Ta2O5 (Cmmm), -1% biaxial strain in the (010) plane by LDA → longest Ta–neighbour distance in the first coordination sphere 2.194 Å, relative change in the (010) interplanar spacing 0.634 %
Ta₂WTiSi₄ (Pmm2) by r2SCAN → volume per atom 15 A^3/atom
LaPd₂Ge₂ (I4/mmm) by PBEsol → mass per unit volume 8.715 g/cc, average nearest-neighbour interatomic distance 2.665 Å, lattice parameter a 4.337 Å, length of lattice vector c 10.07 Å, mean Pd-site bond distance (CN = 4) 2.514 Å; vs experiment: a = 4.338, c = 10.063 Å (CeAl2Ga2 type)
Pb₂TiZrO₆ (P4/mmm) by PBEsol (remark: doubtful: it includes the strain energy of another functional's geometry) → heat of formation -2.4 eV per atom